DFT-r2SCAN gives LaMg4Sr3 (space group P4/mmm, No. 123) a strontium 4d density of states at the Fermi energy per eV per strontium atom of 0.97, a lanthanum 5d density of states at the Fermi energy per eV per lanthanum atom of 1.15 and a lanthanum 4f density of states at the Fermi energy per eV per lanthanum atom of 0.15.

DFT-r2SCAN gives CaLaGaGe (space group Amm2) a germanium 4p density of states at the Fermi energy per eV per germanium atom of 0.083.

DFT-r2SCAN predicts that CrIr6Rh (space group P4/mmm, No. 123) has a chromium 3d density of states at the Fermi energy per eV per chromium atom of 0.61, a rhodium 4d density of states at the Fermi energy per eV per rhodium atom of 1.02 and an iridium 5d density of states at the Fermi energy per eV per iridium atom of 0.73.

DFT-r2SCAN predicts that N8Sc3Zr5 (space group R-3m, No. 166) has a scandium 3d density of states at the Fermi energy per eV per scandium atom of 0.24, a zirconium 4d density of states at the Fermi energy per eV per zirconium atom of 0.46 and a nitrogen 2p density of states at the Fermi energy per eV per nitrogen atom of 0.087.